Calculated properties

clean Cu2O(111), surface Cu atom (bonded to O, and to N of the adsorbate; 0.3 Å below the adsorbate-free surface's top heavy atom) beside reacted SiH2(NHtBu)2 (split into C8H21N2Si (on Cu and O) and OH (with O from the slab, with no bond to the surface)), coverage = 0.81/nm2
functional: PBEsol ΔSCF on r2SCAN+rVV10 geometries
remark: its lab check passed, but had no case like this; another termination may be more stable; the surface is metastable, as it has a lower form; includes a rearrangement of the slab; other products may be lower; less sure for a transition metal in a compound
ΔBE(Cu 2p3/2) vs. the substrate peak: 0.23 eV